DFT results

| formula | space group | case | functional | remark | result |
|---|---|---|---|---|---|
| HZO | Pc, monoclinic | aluminum-for-hafnium substitution complexed with an aluminum-for-hafnium substitution (AlHf–AlHf), polar orthorhombic phase, alternating Hf/Zr (001) layers, charge state -2 | r2SCAN | - | partial charge q from Bader analysis of one O atom 3.7 Å away from the defect center, the higher in signed value of 2 types there -1.26 e; Bader charge on a single Hf atom at 4.3 Å from the defect centre 2.64 e; Bader charge on a single Zr atom at 5.3 Å from the defect centre 2.65 e |
| adsorbate-free Ru (0001) facet | - | O atom (bonded to H and Si, and to Ru of the surface) of intact adsorbed SiMe3(OH), adsorption density 0.99 nm⁻² | r2SCAN on r2SCAN+rVV10 geometries | - | ground-state Bader charge of O -1.44 e; O Bader charge (core-hole state, incl. hole charge) -1.00 e; Bader electrons gained by the adsorbate upon core-hole creation (overestimates the charge transfer) 0.44 |
| cubic yttria | - | oxygen self-interstitial (O(i)), net charge +2 e | r2SCAN | - | Bader charge on a single O atom at 0.0 Å from the defect centre -0.25 e; mean QTAIM charge q(O) of 2 atoms 1.5 Å from the centre of the defect -0.72 e; Bader charge on a single Y atom at 2.3 Å from the defect centre 2.17 e; Bader charge on a single Y atom at 2.5 Å from the defect centre 2.20 e; Bader charge on a single O atom at 2.7 Å from the defect centre -1.45 e; Bader charge on a single Y atom at 2.9 Å from the defect centre 2.20 e |
| hydroxylated wurtzite ZnO(0001) surface with 5.6 OH per nm² in bridge sites | - | surface O atom (bonded to H and Zn, and to B of the adsorbate; 0.7 Å above the adsorbate-free surface's top heavy atom) beside reacted BCl3 (split into BCl (on O) and 2 × Cl (on Zn)), adsorption density 0.92 nm⁻² | r2SCAN on r2SCAN+rVV10 geometries | the slab has an unscreened polarization field; other products may be lower | ground-state Bader charge of O -1.46 e; O Bader charge (core-hole state, incl. hole charge) -0.89 e |
| p(2×2)-O/Ir(111) (0.25 ML, fcc hollow) | - | surface O atom (bonded to Ir, and to C of the adsorbate; 0.8 Å above the adsorbate-free surface's top heavy atom) beside reacted dicobalt hexacarbonyl tert-butylacetylene (split into C10H10Co2O4 (on Ir), CO (on Ir and O) and CO2 (with O from the slab, with no bond to the surface)), adsorption density 0.98 nm⁻² | r2SCAN on r2SCAN+rVV10 geometries | other products may be lower | ground-state Bader charge of O -1.04 e; O Bader charge (core-hole state, incl. hole charge) -0.70 e |
| alpha-quartz silica | P3221, trigonal | magnesium-for-silicon substitution complexed with a magnesium-for-silicon substitution (MgSi–MgSi), net charge 0 e | r2SCAN | - | Bader charge on a single O atom at 2.8 Å from the defect centre -0.73 e; Bader charge on a single Si atom at 3.5 Å from the defect centre 3.22 e; Bader charge on a single Si atom at 3.7 Å from the defect centre 3.21 e; Bader charge on a single Si atom at 3.8 Å from the defect centre 3.22 e; Bader charge on a single O atom at 3.8 Å from the defect centre -1.61 e; Bader charge on a single O atom at 4.3 Å from the defect centre -1.61 e |
| a-Si3N4 with 4.3 NH2 sites and 4.3 NH sites per nm² of surface | - | O atom (in C2F3O2; bonded to C) of reacted CF3COOH (split into C2F3O2 (on Si) and H (on N)), adsorption density 0.86 nm⁻² | r2SCAN on r2SCAN+rVV10 geometries | one small patch, and a learned potential made the glass; the surface is metastable, as it has a lower form; other products may be lower; less sure, as electrons probably drifted into a level that the hole pulls down | O Bader charge (core-hole state, incl. hole charge) -0.65 e; Bader electrons gained by the adsorbate upon core-hole creation (overestimates the charge transfer) 0.14 |
| amorphous Al2O3 surface with OH at an areal density of 7.2 nm⁻² | - | surface O atom (bonded to 3 Al, and to Zr of the adsorbate; 1.8 Å below the adsorbate-free surface's top heavy atom) beside intact adsorbed ZrCl4, adsorption density 0.90 nm⁻² | r2SCAN on r2SCAN+rVV10 geometries | one small patch, and a learned potential made the glass; the surface is metastable, as it has a lower form; a bond of the surface opens | ground-state Bader charge of O -1.60 e; O Bader charge (core-hole state, incl. hole charge) -0.94 e |
| monoclinic hafnia | P21/c, monoclinic | tungsten-for-hafnium substitution (WHf), net charge +2 e | r2SCAN | - | mean QTAIM charge q(O) of 2 atoms 1.9 Å from the centre of the defect -1.16 e; mean QTAIM charge q(O) of 3 atoms 2.0 Å from the centre of the defect -1.24 e; mean QTAIM charge q(O) of 2 atoms 2.2 Å from the centre of the defect -1.30 e; Bader charge on a single Hf atom at 3.3 Å from the defect centre 2.66 e; mean QTAIM charge q(Hf) of 2 atoms 3.4 Å from the centre of the defect 2.66 e; mean QTAIM charge q(Hf) of 3 atoms 3.5 Å from the centre of the defect 2.65 e |
| gaseous triethoxoantimony (Sb(OEt)3) | - | O atom (bonded to C and Sb; one of 3 alike), molecule in vacuo | r2SCAN on r2SCAN+rVV10 geometries | - | ground-state Bader charge of O -1.19 e; O Bader charge (core-hole state, incl. hole charge) -0.69 e; CLS_max − CLS_min for O 1s over like atoms (initial state) 0.05 eV |
| GaAs(110) fully covered with Ga-OH and As-H groups (one OH per top Ga, one H per top As) | - | surface O atom (bonded to Ga, and to Si of the adsorbate; 0.1 Å below the adsorbate-free surface's top heavy atom) beside the adsorbed product of the step O-H* + SiMe3(NMe2) → O-SiMe3* + HNMe2, adsorption density 0.74 nm⁻² | r2SCAN on r2SCAN+rVV10 geometries | the surface is metastable, as it has a lower form; the product may have lower forms | ground-state Bader charge of O -1.47 e; O Bader charge (core-hole state, incl. hole charge) -0.87 e |
| Mo(110), with half a layer of O in threefold hollows (2×1) | - | surface O atom (bonded to 3 Mo, and to Hf of the adsorbate; 0.1 Å above the adsorbate-free surface's top heavy atom; one of 2 alike) beside intact adsorbed HfBr4, coverage 0.89 per nm² | r2SCAN on r2SCAN+rVV10 geometries | partly dissociated, with a bond stretched by over 18% | ground-state Bader charge of O -1.21 e; O Bader charge (core-hole state, incl. hole charge) -0.81 e; CLS_max − CLS_min for O 1s over like atoms (initial state) 0.17 eV |
| hydroxylated monoclinic ZrO2(-111), with 4.5 bridging OH per nm² | - | surface O atom (bonded to H and 2 Zr, and to Hf of the adsorbate; 0.2 Å below the adsorbate-free surface's top heavy atom) beside the adsorbed product of the step O-HfCl3* + H2O → O-HfCl2(OH)* + HCl (earlier: HfCl4 binds at O-H and loses Cl as HCl), coverage 0.75 per nm² | r2SCAN on r2SCAN+rVV10 geometries | the product may have lower forms | ground-state Bader charge of O -1.32 e; O Bader charge (core-hole state, incl. hole charge) -0.86 e |
| amorphous InGaZnO4 surface with OH at an areal density of 6.9 nm⁻² | - | surface O atom (bonded to H and Ga, and to Zr of the adsorbate; donating an H bond to O; 0.5 Å below the adsorbate-free surface's top heavy atom) beside reacted ZrCp(NMe2)3 (turned into C11H24N3Zr (with H from the slab, on Ga and O)), adsorption density 0.86 nm⁻² | r2SCAN on r2SCAN+rVV10 geometries | one small patch, and a learned potential made the glass; the surface is metastable, as it has a lower form; other products may be lower | ground-state Bader charge of O -1.31 e; O Bader charge (core-hole state, incl. hole charge) -0.87 e |
| silicon | Fd-3m, cubic | interstitial oxygen atom at an extrinsic-type stacking fault lying in the (111) plane, net charge 0 e | r2SCAN (VASP) | - | net Bader charge on O at the most stable site in or next to the fault -1.7 e; d_min(O–Si) at the lowest-energy site in or beside the fault 1.608 Å; shortest nearest-neighbour distance d(O–Si) at a site remote from the fault 1.608 Å; V_rel (far from the fault) 12.5 Å^3 |
| alpha-germanium | - | substitutional aluminum dopant complexed with oxygen at an interstitial site (Al(Ge)–O(i)), at the measured lattice, charge -1, atom: O with 1 Al at 1.69 Å and 1 Ge at 1.76 Å, part of the defect | r2SCAN | - | ground-state Bader charge of O -1.42 e |